Crystal	Space group	Case	Method	Remark	Result
Al<sub>3</sub>PAs<sub>2</sub>	I-4m2	neutral Al vacancy (V<sub>Al</sub>) (next to 4 As), 30-atom cell	r2SCAN	-	cell spin magnetic moment 3 μB; largest atomic spin magnetic moment 0.283 μB
beta-indium monoselenide	-	Sb dopant on a Se site (Sb<sub>Se</sub>), 1 in 16	PBE+D3(BJ)	doubtful: the moment doesn't fit the electron count, so bands are partly filled on this k-mesh	cell spin magnetic moment 0.595 μB; largest atomic spin magnetic moment 0.063 μB
Rb<sub>3</sub>Cr<sub>2</sub>Cl<sub>9</sub> (rubidium chromium chloride)	P6<sub>3</sub>/mmc	Ta dopant on a Cr site (Ta<sub>Cr</sub>), 1 in 4	r2SCAN	-	cell spin magnetic moment 11 μB; largest atomic spin magnetic moment 3.006 μB
IGZO	R3m	neutral In vacancy (V<sub>In</sub>), 28-atom cell	PBEsol	-	cell spin magnetic moment 3.001 μB; largest atomic spin magnetic moment 0.423 μB
yttrium orthoaluminate	Imma	neutral Y vacancy (V<sub>Y</sub>), 40-atom cell	optB88-vdW	doubtful	cell spin magnetic moment 0.001 μB; largest atomic spin magnetic moment 0.001 μB
GeBiInTe<sub>4</sub>	-	Pb dopant on a Bi site (Pb<sub>Bi</sub>) in a sheet, under +1% of biaxial strain in its plane, 1 in 4	PBE	doubtful	cell spin magnetic moment 0.318 μB; largest atomic spin magnetic moment 0.022 μB
InGa<sub>3</sub>Se<sub>3</sub>S	P3m1	Ge dopant on a Ga site (Ge<sub>Ga</sub>) (next to 1 Ga and 3 S), 1 in 12	PBE+D3(BJ)	doubtful: the moment doesn't fit the electron count, so bands are partly filled on this k-mesh	cell spin magnetic moment 0.556 μB; largest atomic spin magnetic moment 0.077 μB
LaYAl<sub>2</sub>O<sub>6</sub> (lanthanum yttrium aluminum oxide)	R32	neutral Y vacancy (V<sub>Y</sub>), 40-atom cell	PBE	-	cell spin magnetic moment 2.997 μB; largest atomic spin magnetic moment 0.268 μB
cadmium chloride	-	neutral Cd vacancy (V<sub>Cd</sub>) in a sheet, 36-atom cell	LDA	-	cell spin magnetic moment 1.99 μB; largest atomic spin magnetic moment 0.238 μB
wolframite-type scandium tantalate	P2/c	neutral Sc vacancy (V<sub>Sc</sub>), 24-atom cell	PBEsol	-	cell spin magnetic moment 3 μB; largest atomic spin magnetic moment 0.581 μB
K<sub>2</sub>GeAs<sub>2</sub>	Ibam	Se dopant on an As site (Se<sub>As</sub>), 12.5% Se	PBEsol	doubtful: the moment doesn't fit the electron count, so bands are partly filled on this k-mesh	cell spin magnetic moment 0.840 μB; largest atomic spin magnetic moment 0.064 μB
Ba<sub>2</sub>ScTaO<sub>6</sub> (barium scandium tantalum oxide)	Amm2	Cl dopant on an O site (Cl<sub>O</sub>) (next to 2 Ta), 1 in 18	HSEsol	doubtful	cell spin magnetic moment 0.000 μB; largest atomic spin magnetic moment 0.000 μB
TaNbO<sub>5</sub> (tantalum niobium oxide)	Pmc2<sub>1</sub>	Ru dopant on a Ta site (Ru<sub>Ta</sub>), 1 in 4	PBEsol	-	cell spin magnetic moment 1.002 μB; largest atomic spin magnetic moment 0.572 μB
B-tantala	C2/c	neutral O vacancy (V<sub>O</sub>) (site 2 of 3), 28-atom cell	LDA	-	cell spin magnetic moment 0.000 μB; largest atomic spin magnetic moment 0.000 μB
wurtzite MgTe	P63mc	neutral H interstitial, 36-atom cell	PBEsol	doubtful	cell spin magnetic moment 0.009 μB; largest atomic spin magnetic moment 0.001 μB
Zn<sub>2</sub>HfSnO<sub>6</sub> (zinc hafnium tin oxide)	R3	Ag dopant on a Zn site (Ag<sub>Zn</sub>) (site 1 of 2), 1 in 8	r2SCAN	-	cell spin magnetic moment 1 μB; largest atomic spin magnetic moment 0.388 μB
Y<sub>3</sub>Al<sub>2</sub>InN<sub>6</sub> (yttrium aluminum indium nitride)	P31m	neutral N interstitial (N<sub>i</sub>), 36-atom cell	mBJ	-	cell spin magnetic moment 1 μB; largest atomic spin magnetic moment 0.419 μB
ScGaAl2N4	P3m1	Si substituting for Al (site 1 of 2), 1 in 8	PBEsol	-	cell spin magnetic moment 0.938 μB; largest atomic spin magnetic moment 0.074 μB
GeBi2Sb2Se7	P3m1	Sn substituting for Bi (site 1 of 2), 1 in 6	HSE03	doubtful	cell spin magnetic moment 0.500 μB; largest atomic spin magnetic moment 0.093 μB
Bi<sub>3</sub>Te<sub>2</sub>S	P-3m1	B dopant on a S site (B<sub>S</sub>), 25% B	revPBE+D3(BJ)	doubtful	cell spin magnetic moment 0.115 μB; largest atomic spin magnetic moment 0.021 μB
Al<sub>3</sub>GaP<sub>4</sub> (aluminum gallium phosphide)	P-43m	neutral P interstitial (P<sub>i</sub>), 32-atom cell	PBEsol	-	cell spin magnetic moment 0.917 μB; largest atomic spin magnetic moment 0.107 μB
CaMg<sub>2</sub>I<sub>6</sub> (calcium magnesium iodide)	-	neutral I vacancy (V<sub>I</sub>) (next to 3 Mg) in a sheet, 27-atom cell	PBEsol	-	cell spin magnetic moment 1 μB; largest atomic spin magnetic moment 0.047 μB
zinc-blende aluminum phosphide	F-43m	neutral Al vacancy (V<sub>Al</sub>), 54-atom cell	PBE0	doubtful	cell spin magnetic moment 3 μB
cuprous chromite	C2/m	Mn dopant on a Cr site (Mn<sub>Cr</sub>), 1 in 8	PBEsol	-	cell spin magnetic moment 1 μB; largest atomic spin magnetic moment 3.557 μB
indium arsenide	-	neutral As vacancy (V<sub>As</sub>), 32-atom cell	PBE	doubtful	cell spin magnetic moment 0.348 μB; largest atomic spin magnetic moment 0.018 μB
Sr<sub>2</sub>ZrSnO<sub>6</sub> (strontium zirconium tin oxide)	I4/m	neutral Zr vacancy (V<sub>Zr</sub>), 40-atom cell	PBE	-	cell spin magnetic moment 4 μB; largest atomic spin magnetic moment 0.393 μB
KNa4Cl5	Immm	neutral Na vacancy (site 1 of 2), 30-atom cell	PBEsol	doubtful: the moment doesn't fit the electron count, so bands are partly filled on this k-mesh	cell spin magnetic moment 0.881 μB; largest atomic spin magnetic moment 0.085 μB
Al3GaO6	R3	Zr substituting for Ga, 1 in 4	PBEsol	doubtful: the moment doesn't fit the electron count, so bands are partly filled on this k-mesh	cell spin magnetic moment 0.508 μB; largest atomic spin magnetic moment 0.199 μB
t-hafnia	-	Ta dopant on a Hf site (Ta<sub>Hf</sub>), 1 in 8	PBEsol	-	cell spin magnetic moment 1 μB; largest atomic spin magnetic moment 0.678 μB
Sc<sub>2</sub>Ge<sub>2</sub>Te<sub>5</sub>	P-3m1	neutral Te-on-Sc antisite (Te<sub>Sc</sub>), 36-atom cell	rev-vdW-DF2	doubtful	cell spin magnetic moment 0.336 μB; largest atomic spin magnetic moment 0.078 μB
Ga<sub>2</sub>AsSb	P3m1	neutral As interstitial (As<sub>i</sub>), 36-atom cell	PBE	doubtful	cell spin magnetic moment 0.000 μB; largest atomic spin magnetic moment 0.000 μB
carbon	-	substitutional N atom (N<sub>C</sub>) in a sheet, 1 in 32	SCC-DFTB+LJ (tight binding)	doubtful	cell spin magnetic moment 0.000 μB; largest atomic spin magnetic moment 0.000 μB